| Compound | Symmetry | Case | Theory | Remark | Result | experiment |
|---|---|---|---|---|---|---|
| Y3Ni2CuAl3 | P-62m | - | r2SCAN meta-GGA | - | formation energy -0.56 eV/atom | - |
| BaNiCu | P-6m2, No. 187 | - | HSE06 hybrid DFT | - | density of states within about 0.2 eV of the Fermi level 0.428 states/eV per atom; mean Fermi velocity 5.639 10⁵ m/s | - |
| BaAu2 | P6/mmm, No. 191 | - | HSE06 hybrid DFT | doubtful | density of states within about 0.2 eV of the Fermi level 0.277 states/eV per atom; mean Fermi velocity 7.349 10⁵ m/s | - |
| LaY3Pd4O10 | Pm, No. 6 | +1.2% isotropic strain within the (001) plane | DFT (PBEsol) | - | lowest optical phonon at the zone centre (negative if imaginary) 97.08 cm⁻¹ | - |
| NaAuTe | P63mc, No. 186 | - | PET-MAD-S 1.6 (machine-learned potential) | doubtful; without LO-TO splitting | highest zone-center phonon frequency 142 cm-1 | - |
| Ga7P2AsSb4 | R3m | - | r2SCAN meta-GGA | - | formation energy -0.28 eV/atom | - |
| fluorite-type SrCl2 | Fm-3m, No. 225 | - | PBE0 | - | computed band gap 7.25 eV | band gap 7.5 eV |
| Nb2Pd3 | Immm, No. 71 | ε_[010] = -1.5%, uniaxial | MACE-MPA-0 (machine-learned potential) | - | lowest optical phonon at the zone centre (negative if imaginary) 74.80 cm⁻¹ | - |
| ordered Mg0.5Zn0.5I | P63/mmc, No. 194 | - | vdW-DF3-opt2 | - | hole mass (harmonic mean over directions) 1.202 m_e | - |
| SrHg2Ge2 | I4/mmm, No. 139 | at the lattice parameters of SrHg2In2 | r2SCAN meta-GGA | - | mean distance to the nearest neighbour 3.024 Å; mean distance from the Ge site to its 8 nearest neighbours 3.067 Å | - |
| YCrF6 | R-3, No. 148 | -4.5% (0001) biaxial strain, out-of-plane dimension fixed | PBEsol+DMFT | - | largest lasting moment of a d shell in the paramagnet 2.934 μB; largest instantaneous moment of a d shell 3.018 μB | - |
| PtPd | P-6m2, No. 187 | - | r2SCAN meta-GGA | - | volume 15.2 Å³/atom | - |
| Ca2PdH4 | I4/mmm, No. 139 | - | WC | without LO-TO splitting | highest zone-center phonon frequency 1767 cm-1 | - |
| Ag2CuSn | Pmmm, No. 47 | - | DFT (PBEsol) | - | bulk modulus 109 GPa | - |
| Mg2CuAlSe4 | I-42m, No. 121 | -1.5% isotropic strain within the (100) plane | r2SCAN meta-GGA | without LO-TO splitting | highest zone-center phonon frequency 355 cm-1 | - |
| MgHg4Se4Te | I-4m2 | +1.2% biaxial strain in the (001) plane | HISS+SOC | - | computed smallest direct gap 0.409 eV; energy relative to the unstrained cell 1.284 meV/atom; mean in-plane stress, positive in tension 0.586 GPa | - |
| AgTaCl6 | R-3, No. 148 | at 0.5 gigapascals | DFT (PBEsol) | without LO-TO splitting | highest zone-center phonon frequency 375 cm-1 | - |
| RuCuAl2 | Fm-3m, No. 225 | - | PET-OMat-S (machine-learned potential) | - | volume 13.4 Å³/atom | - |
| AlAs | - | +1% (111) biaxial strain, out-of-plane dimension fixed | r2SCAN meta-GGA | - | energy relative to the unstrained cell 2.663 meV/atom; mean in-plane stress, positive in tension 1.837 GPa | - |
| YLuInF7 | Amm2, No. 38 | - | r2SCAN+rVV10 | - | volume 16.5 Å³/atom | - |
| LiYPtSn | F-43m, No. 216 | - | DFT-LDA | - | volume 17.9 Å³/atom | - |
| Lu3ScC2F4 | Cm, No. 8 | - | r2SCAN+D3(BJ) | doubtful: it includes the strain energy of another functional's geometry | formation energy -2.67 eV/atom | - |
| Zn2HfO4 | C2/m, No. 12 | - | mBEEF | - | mean electron effective mass 0.37 m_e | - |
| W4Nb3Mo | Cm, No. 8 | +0.75% isotropic strain within the (001) plane | DFT (PBEsol) | - | volume 16.3 Å³/atom | - |